First-principles data

Formula  System  Theory  Remark  Result
In-doped Zn2SnO4 (P4122), 6.25% In_Zn, 1.5×10²¹ cm⁻³  uncharged dopants in a regular array, each next to 6 oxygen atoms, r2SCAN lattice as before doping, point symmetry 2 at the dopant, SOC ignored  TASK on r2SCAN geometries  not checked against measurements; another form is close in energy, and other methods may prefer it  shift of the valence band edge on doping (aligned at the host's cores) -0.072 eV; spectral weight kept by the valence band edge 95 %; share of the valence band edge on In 0.1 %; shift of the conduction band edge on doping (aligned at the host's cores) -0.173 eV; spectral weight kept by the conduction band edge 99 %; share of the conduction band edge on In 3.1 %
Mo_Ti-doped cubic SrTiO3 (Pm-3m) at 6.25% Ti-site occupancy (1.0×10^21 cm^-3)  periodic array of neutral dopants, at the undoped r2SCAN lattice, site symmetry m-3m, no spin-orbit coupling  r2SCAN  not checked against measurements; another form is close in energy, and other methods may prefer it; its carriers are neither clearly free nor bound  shift of the valence band edge on doping (aligned at the host's cores) -0.057 eV; spectral weight kept by the valence band edge 99 %; share of the valence band edge on Mo 0.0 %; spin splitting of the valence band edge (minority minus majority) -0.002 eV
2H-WS2 (P63/mmc) with 6.25% of the S atoms replaced by Te (2.3×10²¹ cm⁻³)  layered bulk crystal, periodic neutral dopants, pristine r2SCAN+rVV10 cell, no SOC  HSE06 on r2SCAN+rVV10 geometries  not checked against measurements  shift of the valence band edge on doping (aligned at the host's cores) 0.054 eV; spectral weight kept by the valence band edge 96 %; share of the valence band edge on Te 1.5 %; shift of the conduction band edge on doping (aligned at the host's cores) -0.078 eV; spectral weight kept by the conduction band edge 94 %; share of the conduction band edge on Te 4.9 %
C-substituted 2H-MoTe2 (P63/mmc, 2.08% of Te replaced, N_C = 5.4×10²⁰ cm⁻³)  layered bulk crystal, periodic neutral dopants, pristine r2SCAN+rVV10 cell, no SOC  r2SCAN on r2SCAN+rVV10 geometries  not checked against measurements  shift of the valence band edge on doping (aligned at the host's cores) -0.089 eV; spectral weight kept by the valence band edge 84 %; share of the valence band edge on C 1.5 %; shift of the conduction band edge on doping (aligned at the host's cores) 0.006 eV; spectral weight kept by the conduction band edge 92 %; share of the conduction band edge on C 1.8 %
Mo-substituted 2H-WS2 (P63/mmc, 4.17% of W replaced, N_Mo = 7.7×10²⁰ cm⁻³)  layered bulk crystal, periodic neutral dopants, pristine r2SCAN+rVV10 cell, no SOC  LAK on r2SCAN+rVV10 geometries  not checked against measurements  shift of the valence band edge on doping (aligned at the host's cores) -0.009 eV; spectral weight kept by the valence band edge 100 %; share of the valence band edge on Mo 4.2 %; shift of the conduction band edge on doping (aligned at the host's cores) -0.015 eV; spectral weight kept by the conduction band edge 97 %; share of the conduction band edge on Mo 8.7 %
SiGe (F-43m) with O replacing 1.56% of the Ge atoms (3.7×10²⁰ cm⁻³)  ordered alloy, periodic array of neutral dopants, at the undoped r2SCAN lattice, site symmetry mm2, no spin-orbit coupling  r2SCAN  not checked against measurements  shift of the valence band edge on doping (aligned at the host's cores) -0.055 eV; spectral weight kept by the valence band edge 86 %; share of the valence band edge on O 0.4 %; shift of the conduction band edge on doping (aligned at the host's cores) -0.029 eV; spectral weight kept by the conduction band edge 85 %; share of the conduction band edge on O 1.8 %